Within r²SCAN, diffusion of the pair of substitutional Ni and a vacancy on Si sites along the (131) twin boundary in C54 TiSi2 (with a the shortest axis and c the longest) (remark: not checked against measurements) is found to have an energy change on moving the defect from bulk TiSi2 to the boundary (negative if energetically favourable) of -2.05 eV.